Calculated properties

## Ge–Ge bond scission by HF2⁻ in water for the germanium model cluster GeH2(GeH3)–GeH3, extra explicit H2O: 4, etchant: 1 mol/L, pathway: direct, no adduct
PBE0-D3(BJ)/SMD//B3LYP-D4 results
remark: this method missed its lab check; rough, as its top isn't a saddle; ωB97M-V's barriers for Ge and SiGe are far above those from measured etch rates
Gibbs free energy barrier at 25 °C (largest rise from the reactants or any preceding minimum): 147.7 kJ/mol
common logarithm of the transition-state theory (TST) rate per bond per second in 1 molar etchant at 25 °C: -13.1

## the aqueous cleavage of the Si-O bond of Si(CH3)(OH)2-OSiH3 (a cluster model of a low-k organosilicate) by acid hydrolysis with H3O⁺, 4 further explicit waters, etchant at 1 mol/L, associative path
ωB97M-V/SMD//B3LYP-D4 results
remark: this method missed its lab check; probably too high, as the hydronium must stay beside the bond
Gibbs free energy barrier at 25 °C (largest rise from the reactants or any preceding minimum): 83.1 kJ/mol
common logarithm of the transition-state theory (TST) rate per bond per second in 1 molar etchant at 25 °C: -1.8
common logarithm of the per-bond second-order rate constant k_2 in L mol⁻¹ s⁻¹ (Eyring theory, 25 °C, infinite dilution): -1.8

## cleavage of the Al–N bond by aqueous F⁻ in the Al(OH)F(H2O)-NHAl(OH)2(H2O) cluster model of AlN, pathway with the entering group first bound to the metal, at 1 M etchant with 3 more explicit waters
ωB97M-V/C-PCM//B3LYP-D4 results
remark: this method missed its lab check; the metal has fewer neighbors than in many solids, so may react far more easily than its film; the metal may hold too few waters; ωB97M-V's barriers on metals are below measured ones; forms with a further bridge, which can be much lower, were left out
Gibbs free energy barrier at 25 °C (largest rise from the reactants or any preceding minimum): 36.1 kJ/mol
common logarithm of the transition-state theory (TST) rate per bond per second in 1 molar etchant at 25 °C: 6.5

## the aqueous cleavage of the Si-N bond of Si(OH)3-NHSiH3 (a cluster model of silicon nitride) by OH⁻, 2 further explicit waters, etchant at 1 mol/L, associative path
PBE0-D3(BJ)/SMD//B3LYP-D4 results
remark: this method missed its lab check; ωB97M-V's Si-N barriers are far below those from measured etch rates
Gibbs free energy barrier at 25 °C (largest rise from the reactants or any preceding minimum): 56.3 kJ/mol
common logarithm of the transition-state theory (TST) rate per bond per second in 1 molar etchant at 25 °C: 2.9